With r2SCAN meta-GGA, we obtain for an O atom (bonded to 1 In and 2 Zn at 1.85 to 2.04 Å) in low-density non-crystalline InGaZnO₄ (mass density 5.24 g/cm³) (defect-free quenched configuration #4) (remark: such values missed their lab check; a learned potential made the glass) a ¹⁷O quadrupolar coupling constant C_Q of 4.35 MHz and an asymmetry parameter η of the electric field gradient tensor of 0.41.